Crystal  System  Theory  Remark  Initial-state O 1s binding-energy shift (relative to its element's mean in the defect-free film) [eV]  Initial-state O 1s binding-energy shift (relative to the same atom without the defect) [eV]
a-InGaZnO (In:Ga:Zn = 10:1:1)  O atom (neighbours In at 2.09 Å (which has 4 O), In at 2.11 Å (6 O), In at 2.14 Å (5 O); 2.74 Å from the defect) at interstitial H (charge -1; as H on metal; nearest metals In at 1.7 Å, In at 2.0 Å, In at 3.1 Å, In at 3.5 Å and Ga at 3.7 Å)  DFT-r2SCAN  not checked against measurements; a learned potential made the glass; usually not the lowest form at this charge; without the cell's charged background, about 0.2 eV higher per unit of positive charge; with the core hole its sign may differ  -0.33  -0.43
amorphous In-Zn oxide (In:Zn = 1:5)  O atom (bonded to 4 Zn; 3.04 Å from the defect) at interstitial H (charge -1; as a hydroxyl; nearest metals Zn at 2.2 Å, Zn at 2.3 Å, Zn at 2.4 Å, Zn at 2.4 Å and Zn at 2.5 Å)  DFT-r2SCAN  not checked against measurements; a learned potential made the glass; metals trap two of the electrons, and in HSE06 such forms are almost never as stable as charge +1; includes a lasting rearrangement of the glass; without the cell's charged background, about 0.2 eV higher per unit of positive charge; with the core hole its sign may differ  0.07  0.05
a-InGaZnO (In:Ga:Zn = 3:2:1)  O atom (bonded to 2 In and 1 Zn; to 2 In, 1 Ga and 1 Zn without the defect; 3.43 Å from the defect) at interstitial H (charge -1; as H on metal; nearest metals Ga at 1.6 Å, In at 2.3 Å, Zn at 2.7 Å, In at 2.8 Å and In at 3.3 Å)  DFT-r2SCAN  not checked against measurements; a learned potential made the glass; usually not the lowest form at this charge; without the cell's charged background, about 0.2 eV higher per unit of positive charge; with the core hole its sign may differ  -0.22  -0.17
In-Zn-O in the amorphous phase (In:Zn at. ratio 1:2)  O atom (bonded to 3 In and 1 Zn; 3.94 Å from the defect) at an O vacancy holding one H (charge +1; as H on metal; the missing O was bonded to 4 Zn; nearest metals Zn at 1.9 Å, Zn at 1.9 Å, Zn at 2.0 Å, Zn at 2.5 Å and Zn at 3.5 Å)  DFT-r2SCAN  not checked against measurements; a learned potential made the glass; without the cell's charged background, about 0.2 eV higher per unit of positive charge; with the core hole its sign may differ  -0.03  0.04
non-crystalline In2O3  O atom (bonded to 3 In; 3.20 Å from the defect) at an O vacancy (charge +2; the missing O was bonded to 3 In; nearest metals In at 2.3 Å, In at 2.4 Å, In at 3.3 Å, In at 3.4 Å and In at 4.0 Å)  DFT-r2SCAN  not checked against measurements; a learned potential made the glass; includes a lasting rearrangement of the glass; without the cell's charged background, about 0.2 eV higher per unit of positive charge; with the core hole its sign may differ  -0.06  -0.28
amorphous In-Ga-Zn oxide (In:Ga:Zn = 2:1:3)  O atom (bonded to 2 In, 1 Ga and 1 Zn; to 1 In, 1 Ga and 1 Zn without the defect; 3.76 Å from the defect) at interstitial H (charge -1; as a hydroxyl; nearest metals Ga at 2.3 Å, Zn at 2.6 Å, Ga at 2.6 Å, In at 2.8 Å and In at 2.8 Å)  DFT-r2SCAN  not checked against measurements; a learned potential made the glass; metals trap two of the electrons, and in HSE06 such forms are almost never as stable as charge +1; includes a lasting rearrangement of the glass; without the cell's charged background, about 0.2 eV higher per unit of positive charge; with the core hole its sign may differ  0.17  0.45
amorphous In-Ga-Zn oxide (In:Ga:Zn = 1:2:1)  O atom (bonded to 2 Ga and 1 Zn; 2.82 Å from the defect) at interstitial H (charge -1; as a hydroxyl; nearest metals Ga at 2.2 Å, Zn at 2.4 Å, Zn at 2.5 Å, Ga at 2.5 Å and Zn at 2.6 Å)  DFT-r2SCAN  not checked against measurements; a learned potential made the glass; metals trap two of the electrons, and in HSE06 such forms are almost never as stable as charge +1; includes a lasting rearrangement of the glass; without the cell's charged background, about 0.2 eV higher per unit of positive charge; with the core hole its sign may differ  -0.22  0.15
Ga-Zn-O in the amorphous phase (Ga:Zn at. ratio 5:1)  O atom (bonded to 3 Ga; 2.70 Å from the defect) at interstitial H (charge -1; as H on metal; nearest metals Zn at 1.7 Å, Ga at 1.7 Å, Zn at 2.5 Å, Ga at 2.9 Å and Ga at 3.1 Å)  DFT-r2SCAN  not checked against measurements; a learned potential made the glass; usually not the lowest form at this charge; without the cell's charged background, about 0.2 eV higher per unit of positive charge; with the core hole its sign may differ  -0.04  0.29